{"compound": "Fe_4 cluster on α-cristobalite SiO2(101) (2.4 OSiMe3/nm², 2.4 OH/nm²)", "system": "not reacted with the substrate", "method": "DFT (PBEsol)", "remark": "the same calculation in r2SCAN+rVV10 missed its lab check; may include a change of the surface itself; an atom lies within the surface; a lower flat form between the capping groups may have been missed; rests on an intact structure that is metastable against reacting with the surface; the flat form isn't level", "relative energy of the upright or heaped isomer with respect to the flat-lying isomer [eV]": -2.30}
{"compound": "B on Ru's site in amorphous Ru46W28N26", "system": "mean over sites", "method": "DFT (r2SCAN)", "remark": "not checked against measurements; a learned potential made the glass; only 2 sites gave a value", "substitutional formation energy referenced to bulk B and bulk Ru [eV]": -0.18}
{"compound": "amorphous GaZnO_x (Ga/Zn = 5/1)", "system": "O atom (bonded to 3 Ga; 2.64 Å from the defect) at an O vacancy holding one H (charge +1; as H on metal; the missing O was bonded to 2 Ga and 1 Zn; nearest metals Ga at 1.7 Å, Zn at 2.0 Å, Ga at 2.5 Å, Ga at 2.8 Å and Ga at 3.2 Å)", "method": "HSE06 on r²SCAN geometries", "remark": "such values missed their lab check; a learned potential made the glass", "C_Q(¹⁷O) [MHz]": 6.46}
{"compound": "H interstitial in amorphous In-Sn-O (In:Sn = 9:1)", "system": "mean value over the sites", "method": "DFT (r2SCAN)", "remark": "a learned potential made the glass; not checked against measurements", "lowest single-step proton hopping barrier between O atoms, charge state +1 [eV]": 0.57}
{"compound": "4H-silicon carbide", "system": "defect pair of an Al dopant on a Si site and a Si vacancy defect, Si_h–Si_k site pair, M(q = -1) = 2 μ_B, M(q = -2) = 3 μ_B", "method": "hybrid DFT (HSE06)", "remark": "the same atoms are lower as another defect; the spin is unsure; may be a broken-symmetry spin state; the pair isn't bound at some charges; such values missed their lab check", "free-to-bound emission linewidth at 0 K (electron capture in charge state -1) [eV]": 0.32, "emission bandwidth at 0 K for hole capture by a center of charge -2 [eV]": 0.32}
{"compound": "the transition state for diffusion of O into the Pt(111) surface", "system": "the most weakly bound atom of an adsorbed layer of 14.8 O atoms/nm² (7 per cell), with the others left on the surface, between its most stable site up to 2.15 Å deep and that 2.15 to 4.3 Å deep", "method": "rev-vdW-DF2", "remark": "the saddle leads to a state with a displaced host atom", "maximum host displacement Δr_max due to all O atoms in the cell [Å]": 1.86, "total strain energy of the substrate in the simulation cell, arising from all its O atoms [eV]": 5.49}
{"compound": "clean CoSi2(111) with the surface stacking sequence Si/Co/Si", "system": "Ni atom (bonded to 6 C, and to Si and Co of the surface) of intact adsorbed NiCp2, coverage = 0.91/nm2", "method": "r²SCAN+rVV10", "remark": "partly dissociated, with a bond stretched by over 18%", "d_min(Ni–C) [Å]": 2.05, "longest Ni-C bond distance [Å]": 2.16, "Ni–Si bond length to the surface [Å]": 2.30, "Ni–Co bond length to the surface [Å]": 2.77, "height h above the top non-H atom of the adsorbate-free slab [Å]": 2.0}
{"compound": "GaN(0001), with OH on three in four of the top Ga atoms and H2O on the rest", "system": "surface O atom (bonded to Ga, and to Si of the adsorbate; level with the adsorbate-free surface's top heavy atom) beside the adsorbed product of the step O-H* + Si2Cl6 → O-Si(SiCl3)Cl2* + HCl (SiCl3 = trichlorosilyl), coverage 0.95 per nm²", "method": "HSE06 ΔSCF on r²SCAN+rVV10 geometries", "remark": "its lab check passed, but had no case like this; the slab has an unscreened polarization field; the surface is metastable, as it has a lower form; the slab's own field lowers the top's lines by roughly 0.2 eV against the substrate's; the product may have lower forms", "O 1s core-level binding energy (CLBE, from the surface's pre-adsorption vacuum level, aligned to one measured peak) [eV]": 535.94}